Hg2 Se4 Sn1 (I-4, No. 82)
functional: HSE
calculated least direct gap: 1.01 eV
calculated band gap with spin-orbit coupling: 0.87 eV